Simulation summary

* PdAu3In3Sn3 (P3m1), Sn_Au^0 (next to 1 Au, 1 In and 6 Sn), 30-atom cell, chemical potentials of the pure elements: GGA-PBEsol E_f 0.86 eV
* TaCoGe (F-43m), Ir_Co, 1 out of 8: DFT-LDA (remark: doubtful: it includes the strain energy of another functional's geometry) ΔE_sub 0.33 eV
* La2GeI2, Br_I in a sheet, 1 out of 14: vdW-DF3-opt1 (remark: doubtful: the result may have an error that comes from the set-up or the analysis) VBM depth below vacuum 5.05 eV
* UBi2(100) slab (P4/nmm), 8.8 Å thin film: PBEsol+SOC (remark: not the ground state) mean density of states in a window of roughly ±0.2 eV centred on E_F 2.280 states/eV per atom, highest spin moment of any atom 1.990 μB, maximum absolute site-resolved orbital moment m_orb 2.920 μB
* SnTe3(110) slab (P4/mmm), 12.6 Å thin film: r2SCAN meta-GGA (remark: doubtful) electron work function 4.53 eV
* Ca2PbI6 (P-31m), 2D sheet, 1L: rVV10 conduction band minimum below the vacuum level 3.18 eV
* Y2GaTe (R-3m): r2SCAN meta-GGA mean density of states in a window of roughly ±0.4 eV centred on E_F 0.437 states/eV per atom
* YSc2InN4 (Pmmm), Vac_Sc^0, 32-atom cell, chemical potentials of the pure elements: r2SCAN meta-GGA E_f 9.24 eV
* Ti3TeSe2 (C2/m): r2SCAN+D3(BJ) ρ 5.990 g/cm³, average nearest-neighbour interatomic distance 2.612 Å, a-axis length 14.59 Å, b 4.855 Å, lattice parameter c 6.719 Å, angle β between the conventional lattice vectors a and c 90.66 °
* VRh8(100) slab (I4/mmm), 8.0 Å thin film: DFT-LDA mean density of states in a window of roughly ±0.2 eV centred on E_F 1.231 states/eV per atom
* La2Pd6B (R-3m), P_B, 1 out of 4: HSE06 hybrid DFT mean density of states in a window of roughly ±0.4 eV centred on E_F 0.220 states/eV per atom
* InGa3As3Sb (R3m): r2SCAN meta-GGA a-axis length 4.157 Å, lattice parameter c 41.21 Å
* Ag3AsSe4 (Pmn21): DFT-LDA (remark: doubtful: it includes the strain energy of another functional's geometry) formation energy 0.02 eV/atom
* TaRu3, (0001) film, about 9 Å thick, with Rh for the outermost Ru: BLYP electron work function 3.94 eV
* Ta2Si (Pnma), Ru_Ta (10-fold site), 1 out of 16: rev-vdW-DF2 ΔE_sub 0.57 eV
* CdMn2Br6 (C2/m), 2D sheet, 2L: r2SCAN+rVV10 VBM depth below vacuum 6.60 eV
* Cd3S2Se (C2/c): HSE03 calculated bandgap 0.55 eV
* MnRhSi (Pnma): DFT-LDA mean density of states in a window of roughly ±0.4 eV centred on E_F 0.691 states/eV per atom, near-E_F spin polarization -22.67 %, highest spin moment of any atom 2.932 μB
* Ca2CdO3 (P-3m1), Cl_O (next to 3 Ca and 3 Cd), 1 out of 12: HSE06 hybrid DFT calculated largest energy gap near the Fermi level 2.789 eV, calculated energy gap between occupied and unoccupied states 0.000 eV
* Mn3Co4Pt (P-4m2), Pd_Co (site 3 of 3), 1 out of 16: r2SCAN meta-GGA (remark: doubtful: two programs disagree under PBEsol) mean density of states in a window of roughly ±0.4 eV centred on E_F 0.595 states/eV per atom, near-E_F spin polarization -66.42 %, total magnetic moment per cell 40.06 μB
* PtSeS (P2/m): PET-OMAD-S (machine-learned potential) (remark: doubtful: it includes the strain energy of another functional's geometry) mixing enthalpy with respect to R-3m PtS2 and R-3m PtSe2 4.506 meV atom⁻¹
* BiSb3Se6(100) slab (P21/m), 11.4 Å thin film: HSE06 hybrid DFT calculated bandgap 1.16 eV
* FeIrB, slab cut parallel to the (100) plane, ~8 Å thick, indexed on the ordered crystal's axes: r2SCAN meta-GGA mean density of states in a window of roughly ±0.2 eV centred on E_F 0.503 states/eV per atom, near-E_F spin polarization -28.91 %, highest spin moment of any atom 3.136 μB
* Cs2ZnSnTe2Se2 (C2): GAM directionally averaged hole effective mass (harmonic mean) 0.700 m_e, mixing enthalpy with respect to I-42m Cs2ZnSnTe4 and I-42m Cs2ZnSnSe4 12.29 meV atom⁻¹